DFT results

| formula | space group | case | method | result |
|---|---|---|---|---|
| Hf4MoPd | P4/mmm | on the lattice of Ti4MoPd | DFT-r2SCAN | ρ_0λ along c 12.58 10⁻¹⁶ Ω m² |
| Sc2Zr2Au | I4/mmm | - | DFT-r2SCAN | ρ_0λ along c 11.96 10⁻¹⁶ Ω m² |
| YTi2Ge2 | I4/mmm | - | DFT-PBEsol | ρ_0λ along c 10.98 10⁻¹⁶ Ω m²; Hill-averaged Poisson ratio 0.289; longitudinal sound speed in the polycrystalline material 5.446 km/s; polycrystalline shear wave velocity 2.968 km/s; Θ_D (elastic) 371.9 K |
| Hf2In2N | R-3m, No. 166 | - | DFT-r2SCAN | ρ_0λ along c 18.81 10⁻¹⁶ Ω m² |
| Y3Sb2Se | P-3m1 | - | DFT-r2SCAN | ρ_0λ along c 37.00 10⁻¹⁶ Ω m² |
| V2Ga | I4/mmm, No. 139 | on the lattice of V2Al | r2SCAN+D3(BJ) | ρ_0λ along c 42.34 10⁻¹⁶ Ω m² |
| hcp Rh | P6_3/mmc, No. 194 | at 4 GPa | r2SCAN+rVV10 | ρ_0λ along c 2.658 10⁻¹⁶ Ω m² |
| Ru5Cu | P-6m2, No. 187 | - | DFT-r2SCAN | ρ_0λ along c 10.86 10⁻¹⁶ Ω m² |